Crystal & Space group & System & observed & Method & Remark & Result \\
\hline
hP12-WB2 & P63/mmc & Au substituting for W, 1 in 16 & - & DFT-r2SCAN & - & length of lattice vector a 3.017 Å; lattice parameter c 14.06 Å; average nearest-neighbor distance at the 10-coordinate dopant site 2.488 Å; volumetric strain based on volume per atom 1.149 % \\
Rb$_2$Sb$_2$SSe$_3$ & P1 & Cl dopant on a Se site (ClSe) (site 2 of 3), 1 in 12 & - & r2SCAN+D3(BJ) & - & net magnetic moment of the simulation cell (spin only) 1 μB; highest spin magnetic moment among all atomic sites 0.300 μB \\
Hf4NbC2N3 & I4mm & - & - & DFT-HSE06 & - & calculated VBM–CBM gap 0.00 eV \\
Au$_2$Zn$_2$In & P4/mbm & - & - & rev-vdW-DF2 & doubtful: it includes the strain energy of another functional's geometry & E$_f$ -0.15 eV atom⁻¹ \\
IrNiSe$_4$ & C2/m & two-dimensional crystal, 2 layers & - & r2SCAN+D3(BJ) & - & density of states within about 0.2 eV of the Fermi energy 0.558 states/eV per atom \\
In$_6$NP$_4$As & P3m1 & - & - & DFT-r2SCAN & - & length of lattice vector a 4.097 Å; lattice parameter c 20.15 Å \\
Ti$_3$Si$_5$C$_8$ & Pm & P dopant on a C site (PC) (site 3 of 8), 1 in 16 & - & revPBE0 & - & net magnetic moment of the simulation cell (spin only) 1 μB; highest spin magnetic moment among all atomic sites 0.273 μB \\
(010) TiMo$_3$ surface & Cmmm & 6.7 Å film & - & TASK & - & density of states within about 0.2 eV of the Fermi energy 1.159 states/eV per atom \\
(100) SrLaAgSe$_3$ surface & P2$_1$/m & 7.6 Å film & - & DFT (LDA) & - & ionization energy 4.99 eV \\
Ba$_2$AgZn$_4$Ge$_3$ & P$\bar{4}$m2 & In dopant on an Ag site (InAg), 1 in 4 & - & DFT-r2SCAN & - & density of states within about 0.4 eV of the Fermi energy 0.294 states/eV per atom \\
Ti$_3$AlIr$_4$Co$_{16}$ & P$\bar{4}$3m & - & - & DFT-r2SCAN & doubtful & magnetic moment per atom 1.17 Bohr magnetons per atom \\
corundum-type divanadium trioxide & R$\bar{3}$c & N dopant on an O site (N$_{\mathrm{O}}$), 1 in 24 & - & DFT-r2SCAN & - & density of states within about 0.4 eV of the Fermi energy 0.461 states/eV per atom; spin polarization around the Fermi energy 98.59 %; net magnetic moment of the simulation cell (spin only) 31 μB; highest spin magnetic moment among all atomic sites 1.650 μB \\
CrPt6Ga & P4/mmm & Al substituting for Ga, 1 in 4 & - & PET-OMat-S (machine-learned potential) & - & energy of substitution -1.01 eV \\
HfAu2 & I4/mmm & neutral Hf vacancy, 27-atom cell, Hf-rich & - & DFT-r2SCAN & - & formation enthalpy 1.30 eV \\
UWC2 & Pnma & (001) surface, 11.0 Å film & - & SG4 & - & density of states within about 0.2 eV of the Fermi energy 1.180 states/eV per atom \\
Sn$_2$Si$_3$GeSe$_{12}$ & P1 & - & - & PET-MAD-S 1.6+D3(BJ) (machine-learned potential) & - & mean atomic volume 27.1 A^3/atom \\
HfZrS$_2$Se$_2$ & - & Bi dopant on a Zr site (BiZr) in a sheet, 25% Bi & - & DFT-HSE06 & - & calculated maximum bandgap in the neighbourhood of the Fermi energy 1.872 eV; calculated energy separation between the highest filled and lowest empty states 0.000 eV \\
(110) orthorhombic palladium monogermanide surface & - & 6.1 Å film & - & DFT-PBEsol & - & surface energy γ 1.40 J/m^2 \\
BaRh$_4$O$_8$ & R$\bar{3}$m & S dopant on an O site (SO) (site 1 of 2), 1 in 16 & - & SevenNet-l3i5 (machine-learned potential) & - & energy of substitution 1.48 eV \\
(110) TaW$_2$Mo$_4$ surface & I4mm & 11.1 Å film & - & DFT-HSE06 & - & work function Φ 4.63 eV \\
YGe & I41/amd & (001) surface, 5.3 Å film & bulk YGe (Cmcm): band gap = 0 eV (metallic, no gap) & MVS & - & calculated VBM–CBM gap 0.00 eV \\
calcium dioxide (CaO$_2$) & C2/c & - & CaO2 (tetragonal, I4/mmm): formation enthalpy = -2.28 eV/atom & TM & doubtful: it includes the strain energy of another functional's geometry & E$_f$ -2.11 eV atom⁻¹ \\
Zn$_2$PN$_3$ & Cmc2$_1$ & Ge dopant on a P site (GeP), 1 in 6 & - & DFT-HSE06 & doubtful: it includes the strain energy of another functional's geometry & energy of substitution 3.90 eV \\
(100) CuSn$_2$GaO$_4$ surface & C2/m & 5.6 Å film & - & DFT-r2SCAN & - & E$_{vac}$ − E$_{CBM}$ 2.51 eV \\
Ga3N2P & Imm2 & (100) surface, 5.1 Å film & - & r2SCAN+D3(BJ) & - & ionization energy 5.55 eV \\
(110) Hf$_3$GaN surface & Cmcm & 6.4 Å film & - & DFT-r2SCAN & - & density of states within about 0.2 eV of the Fermi energy 0.807 states/eV per atom \\
Al$_5$N$_3$As$_2$ & C2 & - & - & DFT-r2SCAN & - & E$_f$ -0.94 eV atom⁻¹ \\
(10$\bar{1}$1) ilmenite-type calcium metastannate surface & - & 4.5 Å film & - & r2SCAN+rVV10+SOC & - & E$_{vac}$ − E$_{CBM}$ 1.78 eV \\
(110) PdHg surface & P2$_1$3 & 11.0 Å film & - & DFT-PBEsol & - & work function Φ 4.65 eV \\
BaPtSn$_3$ & I4mm & Sb dopant on a Sn site (SbSn) (8-fold site), 1 in 15 & - & r2SCAN+SOC & - & density of states within about 0.4 eV of the Fermi energy 0.314 states/eV per atom \\
(001) LaFeSi$_2$ surface & Cmcm & 4.0 Å film & - & DFT-PBEsol & - & calculated VBM–CBM gap 0.00 eV \\
orthorhombic plumbous oxide & - & - & band gap = 2.67 eV (orthorhombic, 300 K, indirect) & DD-RSH-CAM & - & calculated maximum bandgap in the neighbourhood of the Fermi energy 3.369 eV; calculated energy separation between the highest filled and lowest empty states 3.369 eV \\